First-principles data

With binary-encounter-Bethe (BEB) theory on G0W0 levels//ωB97X-D3(BJ), we obtain for gaseous nPrCOOH (name: butyric acid) (remark: not checked against measurements) a total electron impact ionisation cross-section at 12 eV of 0.0783 Å², a total electron impact ionisation cross-section at 15 eV of 1.06 Å², a total electron impact ionisation cross-section at 20 eV of 3.82 Å², a total electron impact ionisation cross-section at 30 eV of 8.31 Å², a total electron impact ionisation cross-section at 50 eV of 12.4 Å² and a total electron impact ionisation cross-section at 70 eV of 13.5 Å².
Calculations on gaseous NbFCl4 (name: tetrachlorofluoroniobium) with binary-encounter-Bethe (BEB) theory on G0W0 levels//ωB97X-D3(BJ) (remark: not checked against measurements) yield a total electron impact ionisation cross-section at 12 eV of 0.0727 Å², a total electron impact ionisation cross-section at 15 eV of 1.88 Å², a total electron impact ionisation cross-section at 20 eV of 6.31 Å², a total electron impact ionisation cross-section at 30 eV of 12.3 Å², a total electron impact ionisation cross-section at 50 eV of 17.2 Å² and a total electron impact ionisation cross-section at 70 eV of 18.3 Å².
Calculations on gaseous VO(OH)3 (name: trihydroxooxovanadium) with binary-encounter-Bethe (BEB) theory on G0W0 levels//ωB97X-D3(BJ) (remark: not checked against measurements) yield a total electron impact ionisation cross-section at 12 eV of 0.0210 Å², a total electron impact ionisation cross-section at 15 eV of 0.871 Å², a total electron impact ionisation cross-section at 20 eV of 3.03 Å², a total electron impact ionisation cross-section at 30 eV of 6.30 Å², a total electron impact ionisation cross-section at 50 eV of 9.54 Å² and a total electron impact ionisation cross-section at 70 eV of 10.7 Å².